Calculated properties

## La-Au compound La3Au2 in I4/mmm
r2SCAN results
plasma frequency: 3.34 eV
rms Fermi velocity: 3.67 ×10⁵ m/s
resistivity times mean free path: 18.3 ×10⁻¹⁶ Ω m²
lowest plasma frequency: 1.61 eV
highest plasma frequency: 3.93 eV
resistivity times mean free path along best axis: 13.4 ×10⁻¹⁶ Ω m²

## MnNiP4 in P2/m
r2SCAN results
plasma frequency: 2.50 eV
rms Fermi velocity: 5.53 ×10⁵ m/s
resistivity times mean free path: 44.3 ×10⁻¹⁶ Ω m²
lowest plasma frequency: 1.13 eV
highest plasma frequency: 3.68 eV
resistivity times mean free path along best axis: 20.8 ×10⁻¹⁶ Ω m²

## TiFeRh4Zn2 in P4/mmm
r2SCAN results
plasma frequency: 3.20 eV
rms Fermi velocity: 5.59 ×10⁵ m/s
resistivity times mean free path: 28.1 ×10⁻¹⁶ Ω m²
lowest plasma frequency: 2.86 eV
highest plasma frequency: 3.36 eV
resistivity times mean free path along best axis: 25.7 ×10⁻¹⁶ Ω m²

## barium ytterbium copper oxide Ba2YbCu3O7 in Pmmm
r2SCAN results
plasma frequency: 2.19 eV
rms Fermi velocity: 3.47 ×10⁵ m/s
resistivity times mean free path: 37.5 ×10⁻¹⁶ Ω m²
lowest plasma frequency: 0.41 eV
highest plasma frequency: 3.28 eV
resistivity times mean free path along best axis: 17.7 ×10⁻¹⁶ Ω m²

## MgHf2Zr2 in Cmcm
r2SCAN results
plasma frequency: 2.18 eV
rms Fermi velocity: 2.46 ×10⁵ m/s
resistivity times mean free path: 28.7 ×10⁻¹⁶ Ω m²
lowest plasma frequency: 1.73 eV
highest plasma frequency: 2.70 eV
resistivity times mean free path along best axis: 20.6 ×10⁻¹⁶ Ω m²

## ordered Y2BiTe0.5Se0.5 in P2/m
r2SCAN+rVV10 results
plasma frequency: 3.76 eV
rms Fermi velocity: 6.22 ×10⁵ m/s
resistivity times mean free path: 22.8 ×10⁻¹⁶ Ω m²
lowest plasma frequency: 3.69 eV
highest plasma frequency: 3.85 eV
resistivity times mean free path along best axis: 21.8 ×10⁻¹⁶ Ω m²

## rubidium manganese sulfide RbMn4S8 in R-3m
r2SCAN results
plasma frequency: 1.30 eV
rms Fermi velocity: 2.46 ×10⁵ m/s
resistivity times mean free path: 78.6 ×10⁻¹⁶ Ω m²
lowest plasma frequency: 0.25 eV
highest plasma frequency: 1.58 eV
resistivity times mean free path along best axis: 53.2 ×10⁻¹⁶ Ω m²

## Ca2MgPd3Sb4 in P-4m2
r2SCAN results
plasma frequency: 3.34 eV
rms Fermi velocity: 5.10 ×10⁵ m/s
resistivity times mean free path: 24.1 ×10⁻¹⁶ Ω m²
lowest plasma frequency: 1.92 eV
highest plasma frequency: 3.86 eV
resistivity times mean free path along best axis: 18.5 ×10⁻¹⁶ Ω m²

## Ba-Ag-Zn compound Ba2Ag5Zn5 in Pmmm
r2SCAN results
plasma frequency: 5.10 eV
rms Fermi velocity: 6.95 ×10⁵ m/s
resistivity times mean free path: 14.6 ×10⁻¹⁶ Ω m²
lowest plasma frequency: 3.91 eV
highest plasma frequency: 6.38 eV
resistivity times mean free path along best axis: 10.3 ×10⁻¹⁶ Ω m²

## Ba3LaY2Cu6O14 in Fmm2
r2SCAN results
plasma frequency: 1.74 eV
rms Fermi velocity: 5.14 ×10⁵ m/s
resistivity times mean free path: 84.1 ×10⁻¹⁶ Ω m²
lowest plasma frequency: 0.19 eV
highest plasma frequency: 3.00 eV
resistivity times mean free path along best axis: 28.4 ×10⁻¹⁶ Ω m²

## platinum diarsenide in Pnnm
r2SCAN results
plasma frequency: 2.18 eV
rms Fermi velocity: 6.22 ×10⁵ m/s
resistivity times mean free path: 66.4 ×10⁻¹⁶ Ω m²
lowest plasma frequency: 2.07 eV
highest plasma frequency: 2.33 eV
resistivity times mean free path along best axis: 58.1 ×10⁻¹⁶ Ω m²

## Y-Pd-Ag-Ga compound Y2Pd3AgGa4 in P-4m2
r2SCAN results
plasma frequency: 5.02 eV
rms Fermi velocity: 5.98 ×10⁵ m/s
resistivity times mean free path: 12.3 ×10⁻¹⁶ Ω m²
lowest plasma frequency: 3.26 eV
highest plasma frequency: 5.70 eV
resistivity times mean free path along best axis: 9.58 ×10⁻¹⁶ Ω m²

## Sr-Mg-Au-Zn compound Sr2Mg4Au3Zn in P-4m2
r2SCAN results
plasma frequency: 4.69 eV
rms Fermi velocity: 6.49 ×10⁵ m/s
resistivity times mean free path: 15.8 ×10⁻¹⁶ Ω m²
lowest plasma frequency: 3.64 eV
highest plasma frequency: 5.14 eV
resistivity times mean free path along best axis: 13.3 ×10⁻¹⁶ Ω m²

## plutonium manganese silicide PuMn2Si2 in I4/mmm
r2SCAN results
plasma frequency: 1.44 eV
rms Fermi velocity: 1.97 ×10⁵ m/s
resistivity times mean free path: 53.0 ×10⁻¹⁶ Ω m²
lowest plasma frequency: 1.36 eV
highest plasma frequency: 1.59 eV
resistivity times mean free path along best axis: 48.3 ×10⁻¹⁶ Ω m²

## Ho-Cd compound HoCd3 in Cmcm
r2SCAN results
plasma frequency: 4.75 eV
rms Fermi velocity: 6.82 ×10⁵ m/s
resistivity times mean free path: 15.8 ×10⁻¹⁶ Ω m²
lowest plasma frequency: 4.00 eV
highest plasma frequency: 5.46 eV
resistivity times mean free path along best axis: 11.7 ×10⁻¹⁶ Ω m²

## Hf-Mn-Fe compound Hf2MnFe in Fm-3m
r2SCAN results
plasma frequency: 5.39 eV
rms Fermi velocity: 4.28 ×10⁵ m/s
resistivity times mean free path: 8.04 ×10⁻¹⁶ Ω m²
spin polarisation of current: 26 %

## hafnium vanadium arsenide Hf6VAs2 in P-62m
r2SCAN results
plasma frequency: 2.28 eV
rms Fermi velocity: 2.44 ×10⁵ m/s
resistivity times mean free path: 24.4 ×10⁻¹⁶ Ω m²
lowest plasma frequency: 2.27 eV
highest plasma frequency: 2.30 eV
resistivity times mean free path along best axis: 23.9 ×10⁻¹⁶ Ω m²

## BaMg3Ag in P63/mmc
r2SCAN results
plasma frequency: 3.88 eV
rms Fermi velocity: 4.58 ×10⁵ m/s
resistivity times mean free path: 16.9 ×10⁻¹⁶ Ω m²
lowest plasma frequency: 3.76 eV
highest plasma frequency: 4.09 eV
resistivity times mean free path along best axis: 16.3 ×10⁻¹⁶ Ω m²

## MgCo2B2 in Fddd
r2SCAN results
plasma frequency: 1.63 eV
rms Fermi velocity: 3.68 ×10⁵ m/s
resistivity times mean free path: 72.6 ×10⁻¹⁶ Ω m²
lowest plasma frequency: 0.90 eV
highest plasma frequency: 2.13 eV
resistivity times mean free path along best axis: 45.1 ×10⁻¹⁶ Ω m²

## NbCrGa in Amm2
r2SCAN results
plasma frequency: 1.28 eV
rms Fermi velocity: 1.17 ×10⁵ m/s
resistivity times mean free path: 38.6 ×10⁻¹⁶ Ω m²
lowest plasma frequency: 1.26 eV
highest plasma frequency: 1.30 eV
resistivity times mean free path along best axis: 36.6 ×10⁻¹⁶ Ω m²

## yttrium scandium palladium oxide YSc2PdO in P4/mmm
r2SCAN results
plasma frequency: 3.12 eV
rms Fermi velocity: 2.63 ×10⁵ m/s
resistivity times mean free path: 15.0 ×10⁻¹⁶ Ω m²
lowest plasma frequency: 3.01 eV
highest plasma frequency: 3.17 eV
resistivity times mean free path along best axis: 14.4 ×10⁻¹⁶ Ω m²

## Ir-In-Sn compound IrInSn3 in Pmma
r2SCAN results
plasma frequency: 4.72 eV
rms Fermi velocity: 7.04 ×10⁵ m/s
resistivity times mean free path: 16.2 ×10⁻¹⁶ Ω m²
lowest plasma frequency: 4.18 eV
highest plasma frequency: 5.12 eV
resistivity times mean free path along best axis: 13.3 ×10⁻¹⁶ Ω m²

## yttrium rhodium iridium germanide YRhIrGe2 in I-4m2
r2SCAN results
plasma frequency: 4.25 eV
rms Fermi velocity: 5.47 ×10⁵ m/s
resistivity times mean free path: 17.2 ×10⁻¹⁶ Ω m²
lowest plasma frequency: 3.52 eV
highest plasma frequency: 5.42 eV
resistivity times mean free path along best axis: 11.5 ×10⁻¹⁶ Ω m²

## Ir-Zn-In compound Ir3ZnIn2 in P4/mmm
r2SCAN results
plasma frequency: 5.11 eV
rms Fermi velocity: 8.87 ×10⁵ m/s
resistivity times mean free path: 17.7 ×10⁻¹⁶ Ω m²
lowest plasma frequency: 4.27 eV
highest plasma frequency: 5.49 eV
resistivity times mean free path along best axis: 15.1 ×10⁻¹⁶ Ω m²